Simulation summary

1. ordered GaSe0.5S0.5 (space group Cm), atomically thin sheet, 1-layer: PET-OMat-S+D3(BJ) (machine-learned potential) cleavage energy 0.28 J/m²